Simulation summary

RPBE//r2SCAN+rVV10 gives the reaction I(g) → I(surface) on I/Ag(111) with 10.4 I atoms nm⁻² adsorbed on the originally clean surface (A = 0.86 nm² per surface cell) (remark: r2SCAN+rVV10 missed its lab check; a rebuilt layer, which a real surface needn't reach) a mean ΔE$_{rxn}$ from zero up to this coverage of -1.59 eV.
rev-vdW-DF2//r2SCAN+rVV10 gives the reaction H(surface) + HF(g) → F(surface) + H2(g) on mixed H/F-terminated Si(100)-(2×1), made from the one-H-per-dimer-atom surface by replacing 0.8 H per nm² with F (A = 1.18 nm² per surface cell) (remark: r2SCAN+rVV10 missed its lab check on metals) a mean ΔE$_{rxn}$ from zero up to this coverage of -0.98 eV.
HSE06//r2SCAN+rVV10 predicts that the reaction HF(g) → HF(surface, split or whole) on surface of amorphous HfO$_{2}$, initially clean, with HF adsorbed at an areal density of 2.5 nm⁻² (A = 1.20 nm² per surface cell) (remark: not checked against measurements; a rebuilt layer, which a real surface needn't reach; one patch of a glass that a learned potential made) has a mean ΔE$_{rxn}$ from zero up to this coverage of -1.97 eV and a mean differential reaction energy over the coverage step from 0.8 per nm² to this coverage of -1.64 eV.
(RPA+rSE)@PBEsol//r2SCAN+rVV10 predicts that the reaction H(surface) + HF(g) → F(surface) + H2(g) on Si$_{0.5}$Ge$_{0.5}$(100)-(2×1) with one H on each dimer atom, after exchanging 6.5 H per nm² for F (A = 1.23 nm² per surface cell) (remark: r2SCAN+rVV10 missed its lab check on metals; a rebuilt layer, which a real surface needn't reach; one random arrangement of the alloy) has a mean ΔE$_{rxn}$ from zero up to this coverage of -0.92 eV.
r2SCAN+rVV10 predicts that the reaction Br(g) → Br(surface) on initially bare Ge(100), with buckled dimers (p(2×2)), after adsorbing 9.4 Br per nm² (1.28 nm² cell) (remark: this method missed its lab check on metals; a rebuilt layer, which a real surface needn't reach) has a mean ΔE$_{rxn}$ from zero up to this coverage of -2.76 eV.
HSE06//r2SCAN+rVV10 gives the reaction HCl(g) → HCl(surface, split or whole) on hydroxylated bixbyite In2O3(111), with 3.4 bridging OH per nm², after adsorbing 0.6 HCl per nm² (1.78 nm² cell) (remark: not checked against measurements; a rebuilt layer, which a real surface needn't reach) a mean ΔE$_{rxn}$ from zero up to this coverage of -1.89 eV.
r2SCAN+rVV10 predicts that the reaction 1/2 I2(g) → I(surface) on I/Cu(110) with 11.2 I atoms nm⁻² adsorbed on the originally clean surface (A = 0.72 nm² per surface cell) (remark: this method missed its lab check; a rebuilt layer, which a real surface needn't reach) has a mean ΔE$_{rxn}$ from zero up to this coverage of -1.40 eV and a mean differential reaction energy over the coverage step from 8.4 per nm² to this coverage of -0.42 eV.
RPBE//r2SCAN+rVV10 gives the reaction H2S(g) → S(surface) + H2(g) on S-covered NiAl(110) at a coverage of 8.7 S atoms/nm², starting from the clean surface (A = 0.92 nm² per surface cell) (remark: r2SCAN+rVV10 missed its lab check; a rebuilt layer, which a real surface needn't reach) a mean ΔE$_{rxn}$ from zero up to this coverage of -0.85 eV.
rev-vdW-DF2//r2SCAN+rVV10 gives the reaction OH(surface) + HCl(g) → Cl(surface) + H2O(g) on hydroxylated bixbyite Y$_{2}$O$_{3}$ (111) surface, bridging OH density 3.1 nm⁻², following replacement of 1.0 OH nm⁻² by Cl (A = 1.94 nm² per surface cell) (remark: not checked against measurements) a mean ΔE$_{rxn}$ from zero up to this coverage of -0.97 eV and a mean differential reaction energy over the coverage step from 0.5 per nm² to this coverage of -0.96 eV.
r2SCAN+rVV10 predicts that the reaction Cl(g) → Cl(surface) on initially bare Mo(100), after adsorbing 5.1 Cl per nm² (0.79 nm² cell) (remark: this method missed its lab check; a rebuilt layer, which a real surface needn't reach; r2SCAN+rVV10's magnetism here may be an artefact) has a mean ΔE$_{rxn}$ from zero up to this coverage of -4.78 eV.
r2SCAN+rVV10 gives the reaction NH2(surface) + 1/2 Cl2(g) → Cl(surface) + 1/2 N2(g) + H2(g) on NH$_{2}$/NH-terminated a-Si$_{3}$N$_{4}$ after NH$_{2}$ → Cl exchange at 2.6 sites/nm² (rearranged structure) (A = 1.16 nm² per surface cell) (remark: not checked against measurements; its edge-sharing tetrahedra may be unusually reactive; one patch of a glass that a learned potential made) a mean ΔE$_{rxn}$ from zero up to this coverage of -0.40 eV.
r2SCAN+rVV10 predicts that the reaction 1/2 F2(g) → F(surface) on F/Ir(111) with 7.9 F atoms nm⁻² adsorbed on the originally clean surface (A = 0.76 nm² per surface cell) (remark: this method missed its lab check) has a mean ΔE$_{rxn}$ from zero up to this coverage of -2.63 eV and a mean differential reaction energy over the coverage step from 5.2 per nm² to this coverage of -2.59 eV.